Calculated properties

At the vdW-DF3-opt2 level, tetragonal Sc5SnBi4 [I4/m] (remark: doubtful: it includes the strain energy of another functional's geometry) shows a ΔH_f of -0.68 eV/atom.
At the DFT (r2SCAN) level, the (100) surface plane of monoclinic Na5InS4 [P21/m] (13.4 Å film) shows an ionization potential (IP) of 4.36 eV.
At the hybrid DFT (HSE06) level, the (001) surface of PbBiO2F [P21/m] (14.4 Å film) shows a conduction band minimum below the vacuum level of 1.84 eV.
At the DFT (PBEsol) level, tetragonal Pt8Sn [I4/mmm] shows a cell volume per atom of 15.5 Å3/atom.